crystal  system  functional  remark  result
near-interfacial oxygen vacancy in the HfSiO4/Si(001) system  in amorphous HfSiO4, 5.6 Å from interface 1 (HfSiO4 on the top Si(001) surface), site bonded to 1 Hf and 1 Si  HSE06 hybrid DFT  one site in one model; this method missed its lab check  A_iso(29Si) of the atom with the highest spin population, q = +1 -837.8 MHz
In on Si's site with added H near the SiO2/Si(001) interface, model 3  Si side of interface 1, d = 3.4 Å  HSE06 hybrid DFT  one site in one model; the passivant doesn't stay bonded at the defect; its rebonding leaves an atom further out short of a bond; its depth differs with its charge; this method missed its lab check  A_iso(29Si) of the atom with the highest spin population, q = -1 -235.7 MHz